formula  system  functional  remark  ε(0/-1) − E_VBM, a-InGa3Zn2O8 [eV]
In on Hf's site near the interface of amorphous HfO2 on amorphous InGa3Zn2O8  1.8 Å into the amorphous HfO2 from interface 1, at a site bonded to 6 O  TASK  one site in one model; one charge is only metastable; the same calculation in HSE06 missed its lab check  0.19